DFT results

| Compound | Symmetry | System | Method | Result |
|---|---|---|---|---|
| monoclinic indium gallium aluminum antimonide In3Ga4AlSb8 | Pm, #6 | neutral indium-on-gallium antisite defect (site 4 of 4), 32-atom cell | HISS+SOC | theoretical largest spacing between adjacent energy levels near the Fermi level 0.442 eV; theoretical HOMO-LUMO gap 0.442 eV |
| triclinic Ag4TeSeS6 | P1, #1 | - | r²SCAN | V/N 23.0 Å3/atom |